| crystal | space group | system | functional | remark | result |
|---|---|---|---|---|---|
| TaCuGe(001) | Pnma | 7.4 Å thin film | PBEsol | - | density of states within about 0.2 eV of the Fermi level 0.526 states/eV per atom |
| ZrIn3(100) | I4/mmm | 6.3 Å thin film | r2SCAN+SOC | doubtful | density of states within about 0.2 eV of the Fermi level 0.734 states/eV per atom |
| ZrPd2In | - | (110) film, about 9 Å thick, with Cd for the outermost In | r2SCAN | - | density of states within about 0.2 eV of the Fermi level 0.528 states/eV per atom |
| Ta2NbW5(100) | I4/mmm | 6.8 Å thin film | PBEsol | - | density of states within about 0.2 eV of the Fermi level 0.906 states/eV per atom |
| BaIr2Sn2 | Fddd | - | PBEsol | - | density of states within about 0.2 eV of the Fermi level 0.645 states/eV per atom |
| Sc4CoNi3 | P4/mmm | - | WC | - | density of states within about 0.2 eV of the Fermi level 0.643 states/eV per atom; spin polarisation near the Fermi level 2.47 %; largest spin moment on one atom 0.409 μB |
| Hf2GaN(11-20) | R3m | 7.9 Å thin film | PBEsol | - | density of states within about 0.2 eV of the Fermi level 0.644 states/eV per atom |
| Pt3Sn4 | C2/m | (001) surface, 10.8 Å film | r2SCAN | - | density of states within about 0.2 eV of the Fermi level 0.472 states/eV per atom |
| SrAg4Ge2(100) | Cmmm | 6.6 Å thin film | PBEsol | - | density of states within about 0.2 eV of the Fermi level 0.424 states/eV per atom |
| Mn2Bi3 | R-3c | - | PBEsol | - | density of states within about 0.2 eV of the Fermi level 0.809 states/eV per atom; spin polarisation near the Fermi level -28.11 %; shear modulus (Hill average) 24.21 GPa; Young's modulus (Hill average) 61.90 GPa; elastic constant C11 68.23 GPa; elastic constant C12 32.63 GPa |
| Zr4TiIn5(110) | P4/mmm | 8.7 Å thin film | BEEF-vdW | - | density of states within about 0.2 eV of the Fermi level 1.075 states/eV per atom |
| Sc4PtNi2Au | R-3m | - | PBEsol | - | density of states within about 0.2 eV of the Fermi level 0.672 states/eV per atom; shear modulus (Hill average) 44.00 GPa; Young's modulus (Hill average) 118.3 GPa; elastic constant C11 188.2 GPa; elastic constant C12 99.60 GPa; elastic constant C13 95.58 GPa |
| CaZnGa3(100) | I4mm | 8.3 Å thin film | HSE06 | - | density of states within about 0.2 eV of the Fermi level 0.349 states/eV per atom |
| FeIr5(010) | Cm | 6.8 Å thin film | PBEsol | - | density of states within about 0.2 eV of the Fermi level 1.393 states/eV per atom; spin polarisation near the Fermi level 4.75 %; largest spin moment on one atom 2.865 μB |
| Ag2CuSnSe4(100) | I-4 | 8.8 Å thin film | HSE06 | - | density of states within about 0.2 eV of the Fermi level 0.309 states/eV per atom |
| Hf2PSe2 | R-3m | sheet, 3 layers | rVV10 | - | density of states within about 0.2 eV of the Fermi level 0.323 states/eV per atom |
| TaMn(110) | Pm-3m | 6.4 Å thin film | HSE06 | - | density of states within about 0.2 eV of the Fermi level 0.553 states/eV per atom; spin polarisation near the Fermi level -28.05 %; largest spin moment on one atom 3.401 μB |
| FePt2Ni(100) | I-4m2 | 5.6 Å thin film | HISS | - | density of states within about 0.2 eV of the Fermi level 0.307 states/eV per atom; largest spin moment on one atom 3.597 μB |
| LaYGa2Al2(11-20) | P-3m1 | 8.6 Å thin film | r2SCAN | - | density of states within about 0.2 eV of the Fermi level 0.521 states/eV per atom |
| Mn2B | I4/mcm | (101) surface, 6.3 Å film | r2SCAN | doubtful | density of states within about 0.2 eV of the Fermi level 1.181 states/eV per atom |
| HfMoSi | P-62m | (10-10) surface, 18.2 Å film | HSEsol | - | density of states within about 0.2 eV of the Fermi level 0.619 states/eV per atom |
| BaPtGa(100) | P4/nmm | 11.6 Å thin film | HSE12s | - | density of states within about 0.2 eV of the Fermi level 0.609 states/eV per atom |
| NbRh3(111) | Pm-3m | 11.1 Å thin film | mBEEF | - | density of states within about 0.2 eV of the Fermi level 0.829 states/eV per atom |
| IrCoAl2 | P4/mmm | - | HSE06 | - | density of states within about 0.2 eV of the Fermi level 0.195 states/eV per atom; spin polarisation near the Fermi level 22.91 %; largest spin moment on one atom 0.911 μB |
| FeRh2Al8(001) | Immm | 16.0 Å thin film | HSE06 | not the ground state | density of states within about 0.2 eV of the Fermi level 0.254 states/eV per atom; spin polarisation near the Fermi level 21.81 %; largest spin moment on one atom 2.335 μB |
| Rh8In(110) | I4/mmm | 11.5 Å thin film | LDA | - | density of states within about 0.2 eV of the Fermi level 1.600 states/eV per atom |
| Ta6Al7(10-11) | R-3m | 13.1 Å thin film | HSE06 | - | density of states within about 0.2 eV of the Fermi level 0.478 states/eV per atom |
| YbPt3 | Pm-3m | - | r2SCAN | doubtful | density of states within about 0.2 eV of the Fermi level 4.264 states/eV per atom; mean Fermi velocity 0.887 10⁵ m/s |
| ZrTaC2(100) | P4/nmm | 9.6 Å thin film | r2SCAN+SOC | doubtful | density of states within about 0.2 eV of the Fermi level 0.387 states/eV per atom |
| Ru4Ni3 | - | (100) film, about 8 Å thick ({221} on the underlying cubic axes), with Ir for the outermost Ru | r2SCAN | - | density of states within about 0.2 eV of the Fermi level 1.331 states/eV per atom |
| Sc3Ru2Pt | - | (101) slab, roughly 12 Å in thickness, a {310} face of the cubic parent, outermost ruthenium substituted with iron | r2SCAN | - | density of states within about 0.2 eV of the Fermi level 0.576 states/eV per atom; spin polarisation near the Fermi level -24.58 %; largest spin moment on one atom 3.037 μB |
| BaSr(10-10) | P-3m1 | 11.0 Å thin film | PBEsol | doubtful | density of states within about 0.2 eV of the Fermi level 1.765 states/eV per atom |